Computed values

Compound; Symmetry; expt.; Functional; Result
NaTaO3; R3c; -; r2SCAN+rVV10; "m_h* along the heaviest direction 4.008 m_e; energy separation between the highest and second-highest valence bands at the VBM k-point 0.08 eV; n-type N_v*K* 5.5"
CaMoO3; Imma; CaMoO3 (Pnma): formation enthalpy = -299.4 kcal/mol (298 K); GGA-PBEsol; formation enthalpy -2.44 eV atom⁻¹
CrB-type SrSi; Cmcm; density = 3.49 g/cm³ (X-ray); r²SCAN; "density ρ 3.47 g/cc; N(E_F) 0.28 per eV per atom"
AlBeIr₂; Fm3̄m; -; r²SCAN; computed E_g 0.00 eV